Computed values

## Li2RhGa in F-43m
PBEsol results
theoretical bandgap: 0.0 eV

## In₂Fe₃Si₄ in No. 63
r2SCAN results
theoretical bandgap: 0.0 eV

## Ca2Ge4Se3S3 in P2/m, on the lattice of Ca2Sn4Se3S3
HSE06 results
theoretical bandgap: 1.1 eV

## Au5Zn in P-62m, -0.5% uniaxial strain along [0001]
PBEsol results
theoretical bandgap: 0.0 eV

## Pd2Ni3In2 in C2/m, +3% shear strain between [100] and [010]
vdW-DF-cx results
theoretical bandgap: 0.0 eV

## Ga₃In₃PSb₅ in No. 25
LDA (VWN) results
theoretical bandgap: 0.0 eV

## Cu₆Ti₂HfMg₃ in No. 65
HSE06 results
theoretical bandgap: 0.0 eV

## InAg₇ in No. 47, in the unit cell of Ag₇Al
HSE06 results
theoretical bandgap: 0.0 eV

## alpha-SnSe, strained +1.12% in shear between [010] and [001]
GLLB-SC results
theoretical bandgap: 1.2 eV
experiment: unstrained SnSe (B29, Pnma): band gap 0.88 eV

## Al₃Cu₂NiZrSc₂ in No. 38
PBEsol+DMFT results
theoretical bandgap: 0.0 eV

## CH₃GeNO in No. 62
HSE06+D3(BJ) results
theoretical bandgap: 6.5 eV

## FeTl₂F₅ in No. 123
B1WC results
theoretical bandgap: 3.9 eV

## PtSnNbS₆ in No. 156, under 1 GPa pressure
LDA results
theoretical bandgap: 0.0 eV

## Sn₃NiSr in No. 107
HSEsol results
theoretical bandgap: 0.0 eV
experiment: band gap 0 eV (a metal, no gap)

## CrVP₈ in No. 5
HSE06 results
theoretical bandgap: 0.0 eV

## Sc₂YSb₃ in No. 139
HSE06 results
theoretical bandgap: 0.0 eV

## KGaGeO4 in I-4, -1% uniaxial strain along [110]
HSE06 results
theoretical bandgap: 3.9 eV

## PdAg2Sn4 in C2/m
PBEsol results
theoretical bandgap: 0.0 eV

## Zr₃HfSi₈ in No. 6
HSE12 results
theoretical bandgap: 0.0 eV

## MgCdCo2Te4 in I-4m2
PBEsol results
theoretical bandgap: 0.0 eV

## Ga₅InN₃As₃ in No. 25
HSE06 results
theoretical bandgap: 0.0 eV

## W₂S₃Se in No. 160, ordered, space group R3m, 20% unlike pairs
HISS+SOC results
theoretical bandgap: 0.8 eV

## NbTaBi₂O₈ in No. 13, in the unit cell of Bi₂TaVO₈
PBEsol results
theoretical bandgap: 2.6 eV

## AsO₂ in No. 53, under 4.5 GPa pressure
HSE06+D3(BJ) results
theoretical bandgap: 0.0 eV